Computed values

LuNi4Sn (F-43m)
functional: DFT (PBE)
magnetization M: 0.00 μ_B/atom

Cu4 In2 Mg3 (R-3m, #166)
functional: r2SCAN meta-GGA
magnetization M: 0.00 μ_B/atom

B2 Pt3 (R-3c, #167)
functional: r2SCAN meta-GGA
magnetization M: 0.00 μ_B/atom

Cl1 La1 Si1 Y1 (P3m1, #156)
functional: DFT (PBE)
magnetization M: 0.00 μ_B/atom

CoAl3O6 (R3)
functional: r2SCAN+U
magnetization M: 0.00 μ_B/atom

Na2SnTeO6 (P-31c)
functional: r2SCAN meta-GGA
magnetization M: 0.00 μ_B/atom

Cu1 Fe3 Pd2 Sb3 (Pm, #6)
functional: r2SCAN meta-GGA
magnetization M: 0.36 μ_B/atom

calcium hydride bromide (P4/nmm, #129)
functional: r2SCAN+rVV10
magnetization M: 0.00 μ_B/atom

Ca1 Cd1 Pt1 (Pnma, #62)
functional: r2SCAN meta-GGA
magnetization M: 0.00 μ_B/atom

Cd1 Cu1 Ti2 (P4/nmm, #129)
functional: r2SCAN meta-GGA
magnetization M: 0.00 μ_B/atom

ilmenite-type TiSnO3 (R-3, #148)
functional: r2SCAN+rVV10
magnetization M: 0.00 μ_B/atom

Ru4SiAs (P21/m)
functional: DFT (PBE)
magnetization M: 0.00 μ_B/atom

sodium lanthanum sulfide (R-3m, #166)
functional: DFT (PBEsol)
magnetization M: 0.00 μ_B/atom

aluminium oxybromide (Pmmn, #59)
functional: r2SCAN+rVV10
magnetization M: 0.00 μ_B/atom

Er1 P1 S1 (Pnma, #62)
functional: r2SCAN meta-GGA
remark: 4f moments left out
magnetization M: 0.00 μ_B/atom

half-Heusler CaAuBi
functional: DFT (PBE)
magnetization M: 0.00 μ_B/atom

RbBaScSi2O7 (P21/m)
functional: r2SCAN meta-GGA
magnetization M: 0.00 μ_B/atom

H4 Pb2 Zr3 (I4/mmm, #139)
functional: r2SCAN meta-GGA
magnetization M: 0.00 μ_B/atom

tantalum disilicide (I4/mmm, #139)
functional: DFT (PBE)
magnetization M: 0.00 μ_B/atom

strontium zinc oxide (Pnma, #62)
functional: r2SCAN meta-GGA
magnetization M: 0.00 μ_B/atom

Cu1 Na1 Se1 (P63/mmc, #194)
functional: r2SCAN meta-GGA
magnetization M: 0.00 μ_B/atom

Fe2 Ge2 U1 (I4/mmm, #139)
functional: r2SCAN meta-GGA
magnetization M: 0.50 μ_B/atom

tantalum(IV) sulfide (R-3m, #166)
functional: rev-vdW-DF2
magnetization M: 0.00 μ_B/atom

Gd2 La4 O9 (C2/m, #12)
functional: r2SCAN meta-GGA
magnetization M: 0.00 μ_B/atom